First-principles data

Task: estimate the DFT (r2SCAN) result for AlBC (space group P-6m2, hexagonal).
Answer: computed band gap 0.00 eV

Q: What does DFT (r2SCAN) give for RbEr(SO4)2 (space group P-3, trigonal) (remark: 4f levels left out)?
A: The computed band gap is 6.54 eV.

Q: What does DFT (r2SCAN) give for GeF3 (space group P42/mcm)?
A: The computed band gap is 4.47 eV.

Task: estimate the hybrid DFT (HSE06) result for Lu3Al5O12 (space group Ia-3d).
Answer: computed band gap 6.64 eV
When Lu3Al5O12 (Ia-3d) is measured, the band gap is 7.0 eV (garnet).

Q: What does r2SCAN+rVV10 give for (NH4)2HAsO4 (space group P21/c)?
A: The computed band gap is 4.77 eV.

Task: estimate the DFT (r2SCAN) result for YSc2Pt (space group Immm).
Answer: computed band gap 0.00 eV

Q: What does hybrid DFT (HSE06) give for C6H8Ag2N4O6S (space group P-1)?
A: The computed band gap is 2.63 eV.

Q: What does hybrid DFT (HSE06) give for Ba3As2O (space group Pbam, orthorhombic)?
A: The computed band gap is 1.08 eV.

Q: What does DFT (r2SCAN) give for LaYPdAu (space group F-43m, cubic)?
A: The computed band gap is 0.00 eV.

Task: estimate the hybrid DFT (HSE06) result for C12H12CdI2N6 (space group P-1).
Answer: computed band gap 2.33 eV

Task: estimate the hybrid DFT (HSE06) result for TlRhF6 (space group C2/m, monoclinic).
Answer: computed band gap 2.65 eV

Task: estimate the hybrid DFT (HSE06) result for K7O2Br3 (space group I4/mmm, tetragonal).
Answer: computed band gap 2.20 eV